Crystal  Symmetry  Case  Functional  Remark  Result
antipolar orthorhombic (Pbca) HfO2 co-doped with 12.5 cat.% Sc and 6.25 cat.% W  -  stress-free, one quasi-random Hf26Sc4W2O64 cell  r2SCAN meta-GGA  not checked against measurements  shortest pseudocubic lattice parameter 4.993 Å; pseudocubic lattice parameter b_pc, with a_pc ≤ b_pc ≤ c_pc 5.052 Å; maximum pseudocubic lattice parameter 5.216 Å
ZB indium(III) phosphide  -  Bi_In defect, charge +2, atom: In with 4 P at 2.54 to 2.62 Å, 4.2 Å from the defect  HSE06 ΔSCF on r2SCAN geometries  such values missed their lab check, which had only other elements; one k-point can split like atoms by about 0.3 eV  In 3d core-level binding energy shift from the defect-free crystal 0.55 eV
boron nitride  F-43m, No. 216  Co_B defect, charge 0, spin 1, about Cs symmetry  PBEsol on HSE06 geometries  -  summed spin population Σρ(B) 0.11 electrons; summed spin population Σρ(Co) 1.36 electrons; summed spin population Σρ(N) 0.53 electrons
TaN(001)/a-HfO2/TaN(001) (+4.8 O/nm²)  -  Hf atom (bonded to 6 O at 1.97 to 2.37 Å and 1 N at 2.19 Å; 2.2 Å from the defect's centre; 2.7 Å into the amorphous HfO2 from the electrode's outer plane) at an O vacancy (2.0 Å into the amorphous HfO2 from the electrode's outer plane) in a stack  PBEsol ΔSCF on r2SCAN geometries  atoms' shifts narrowly missed their lab check; one small model of the interface; the stack has a lower, rebuilt form; includes a wider rearrangement of the stack; atoms move off their sites; a final state screened by an electron from the metal, up to 1 eV under the poorly screened one; the oxide's binding energies are probably too high  Hf 4f XPS binding energy difference (solid vs. Fermi level minus gas-phase HfF4 vs. vacuum level) -8.66 eV
Ti2AlN  P63/mmc  Pd on Al's site  RPBE on r2SCAN geometries  not checked against measurements  defect formation energy of dissolved Pd, chemical potentials fixed by bulk Pd and bulk Al -0.02 eV
surplus Ni atom in BPSG with three B and two P atoms per 14 Si atoms  -  charge -1, Fermi level at mid-gap, mean over cells' lowest sites  r2SCAN meta-GGA  not checked against measurements; the glass is a bond-switching model  incorporation energy with respect to bulk Ni 3.55 eV; incorporation energy relative to an isolated Ni atom -1.04 eV
zinc-blende gallium(III) arsenide  -  (Ga_As–N_As) defect complex, charge 0, Cs symmetry, local vibrational mode: the highest of 3  r2SCAN meta-GGA  the ground state's spin is unsure; another spin is lower in r2SCAN  proportion of the vibrational mode's kinetic energy localised on the nitrogen of the defect 0.94; fractional contribution to the mode kinetic energy from a Ga neighbour 2.05 Å away from the N of the defect 0.03; tilt of the defect N atom's oscillation direction away from ⟨111⟩ 10 deg
reaction in which the OH⁻ anion, accompanied by the N(CH3)4⁺ cation, splits the Si–C bond of Si(OSiH3)2(OH)–CH3 (a cluster model of a low-permittivity organosilicate) in water  -  3 further explicit waters, etchant at 1 mol/L, its parts already together, associative path  ωB97M-V/C-PCM//B3LYP-D4  this method missed its lab check; B3LYP-D4 and ωB97M-V disagree, so the saddle may be misplaced  ΔG‡ at 25 °C (maximum rise in G from the reactants or any prior minimum) 133.4 kJ/mol; log10 k (Eyring, per bond, k in s⁻¹, 25 °C, 1 M preassociated etchant) -10.6